DFT (r2SCAN) gives H_i point defect near the interface of a-ZrO₂ on a-Al₂O₃ (on the a-Al₂O₃ side, 0.3 Å from interface 2, bonds: 1 O at charge +1, 2 Zr at charge -1, Fermi level at the valence band maximum of a-ZrO₂, chemical potential from H₂ molecules) (remark: one site in one model; the H stays a proton, with its electrons on the stack's own atoms; not checked against measurements) a ΔH_f (q = 0) of 2.29 eV.
hybrid DFT (HSE06) predicts that the Ag_Ga defect in CuAu-I ordered In₀.₅Ga₀.₅As (overall spin moment 0 μB when the defect charge is 0, 1 μB when it is -1) (remark: the spin is unsure) has a ΔQ (0/-1) of 1.48 amu^½ Å and a peak atomic displacement for the 0/-1 charge-state pair of 0.04 angstrom.
harmonic transition-state theory on optB88-vdW//rev-vdW-DF2 gives the reaction AlI3* → AlI2* + I* on Al/Ir-terminated IrAl(110) precovered with 4.9 I per nm² (1.02 nm² cell) (remark: the same calculation in rev-vdW-DF2 missed its lab check on clean surfaces' barriers; any barrier to entering the layer is left out; may be too fast, as any rise to the separated fragments isn't counted) a log10 of the reactive sticking coefficient at 300 °C, neglecting site blocking by the layer of -1.1.
DFT (r2SCAN) predicts that a perfect crystal of hcp Ru (pulled normal to (11-22) at 0 K with the lateral lattice held and no shear, in its smallest cell, which allows no slip) (remark: not checked against measurements) has a peak normal stress σ_max in an ab initio tensile test of 48.4 GPa.
rev-vdW-DF2 gives the reaction 8 HfN(s) + Hf(N(CH3)2)4(g) → 3 Hf3N4(s) + 2 C(s) + 6 CH4(g) (remark: this method missed its lab check, putting depositions too far uphill) a ΔE_rxn (electronic) of -6.84 eV, a reaction free energy at 200 °C with each gas at 1 bar of -9.88 eV, a reaction free energy at 300 °C with each gas at 1 bar of -10.42 eV and a reaction free energy at 400 °C with each gas at 1 bar of -10.93 eV.
DFT-LDA predicts that polar Pca2₁ ZrO₂ with anion-site C at 3.12% and charge-compensating O vacancies at 3.12% of the O sites (unclamped Zr₃₂C₂O₆₀ supercell, homogeneous polarization inversion that interconverts the polar and nonpolar layers) (remark: the same calculation in r2SCAN+rVV10 missed its lab check; real films switch at far lower fields) has a homogeneous-switching coercive field from the path's steepest slope, forward of 10.8 MV/cm and an intrinsic E_c from the steepest slope of the path (backward) of 5.1 MV/cm.
r²SCAN ΔSCF on r²SCAN+rVV10 geometries gives an In atom (in C2H6In; bonded to 2 C, and to 2 O of the surface) of the adsorbed product of the step InMe3 → InMe2* + Me* on Mo(110)-(2×1) with 0.5 ML of O in threefold hollow sites (surface coverage 0.89 nm⁻²) (remark: not checked against measurements; the product may have lower forms) a work-function-corrected In 3d5/2 core-level shift relative to In bonded to 3 C in gaseous InMe3 (adsorbate-free surface Φ added) of -0.21 eV, an initial-state part of the In 3d5/2 shift (relative to In bonded to 3 C in gaseous InMe3, after adding the adsorbate-free surface's work function) of 1.70 eV and a final-state (screening) part of the In 3d5/2 shift (relative to In bonded to 3 C in gaseous InMe3, after adding the adsorbate-free surface's work function) of -1.91 eV.
rev-vdW-DF2 gives an ordered monolayer of the amine C6H7N (R-NH2 → RNH2*, R = phenyl) on clean copper (100) surface (areal density 4.51 nm⁻², 2-molecule supercell) (remark: this kind of calculation missed its lab check; not every molecule is bonded to the surface) a monolayer thickness d between the uppermost atoms of the uncoated substrate and of the molecules, neglecting H of 5.9 angstrom.
r²SCAN+rVV10 gives orthorhombic antipolar ZrO₂ (space group No. 61, Pbca) containing germanium on 3.12% and tin on 3.12% of its cation sites (fully relaxed Zr₃₀GeSnO₆₄ supercell, one special quasi-random structure) a cell volume normalised by the number of cation sites of 33.43 Å3.
hybrid DFT (HSE06) predicts that an O vacancy with added 2 F near the interface of SiO2 on the polar faces of 4H-SiC (d = 2.6 Å into a-SiO₂ from interface 1, 4H-SiC(0001) Si face / a-SiO₂) (remark: one site in one model; not checked against measurements) has an E_B (positive = exothermic binding) from 2 atomic F, same charge 0 on both sides of the reaction of 10.08 eV, a binding energy (positive if bound) relative to 2 free F atoms (Fermi level at the VBM of 4H-SiC) of 8.81 eV, a binding energy (positive if bound) relative to 2 free F atoms (Fermi level at mid-gap of 4H-SiC) of 10.08 eV and a binding energy (positive if bound) relative to 2 free F atoms (Fermi level at the CBM of 4H-SiC) of 10.08 eV.
BEEF-vdW on rev-vdW-DF2 geometries predicts that an ordered monolayer of the carboxylic acid C7H6O2 (R-COOH → RCOO* + H*, R = phenyl, H* on a surface anion) on rutile SnO₂, clean (110) surface (remark: not checked against measurements; sensitive to the slab's thickness; a small difference, which magnifies errors) has a reaction energy ΔE_r per molecule inserted into the monolayer (from 2.33 to 3.11 molecules/nm², negative if downhill) of -1.6 eV and a reaction energy ΔE_r per molecule inserted into the monolayer (from 3.11 to 4.66 molecules/nm², negative if downhill) of -0.8 eV.
HISS predicts that interstitial O near the interface of amorphous HfO2 on amorphous InGa3Zn2O8 (0.1 Å into the amorphous HfO2 from interface 2, bonded to 1 In + 2 O at charge +2, bonded to 2 Ga + 1 In + 1 Zn at charge -2, Fermi level at the VBM of amorphous InGa3Zn2O8, against O2 molecules) (remark: one site in one model; the defect moves or rebonds away from this site; not checked against measurements) has a ΔH_f (q = 0) of 0.50 eV, a ΔH_f (q = -1) of 4.05 eV and a ΔH_f (q = -2) of 6.05 eV.
DFT (r2SCAN) predicts that the Liᵢ-C_O associate in low quartz (silicon dioxide) (overall spin moment 1 μB when the defect charge is 0, 0 μB when it is -1) (remark: such values missed their lab check) has an emission FWHM at 0 K for electron capture in charge state 0 of 0.66 eV and an emission FWHM at 0 K for hole capture in charge state -1 of 0.65 eV.
PBE0-D3(BJ)//ωB97X-D3(BJ) gives the exchange reaction NiCl₂(g) + In(CH₃)₃(g) → Ni(CH₃)Cl(g) + In(CH₃)₂Cl(g) (remark: not checked against measurements) a molar reaction enthalpy Δ_rH at T = 298 K of -6.6 kJ mol⁻¹.
r²SCAN+rVV10 gives an F atom (bonded to W; one of 2 alike) of intact adsorbed WF6 on clean (001)-oriented monoclinic HfO₂ surface (surface coverage 0.95 nm⁻²) (remark: the surface is metastable, as it has a lower form; at best metastable, as a reacted form is lower; a bond of the surface opens) an interatomic distance between bonded F and W atoms of 1.82 angstrom and a height z (z = 0 at the top heavy atom of the adsorbate-free surface) of 2.9 angstrom.
r²SCAN-D4//ωB97X-D3(BJ) predicts that the gas-phase dissociative ionization e⁻ + ScPhCl2 → ScPhCl⁺ + Cl + 2 e⁻ (remark: not checked against measurements) has a 0 K thermochemical threshold energy of 11.32 eV.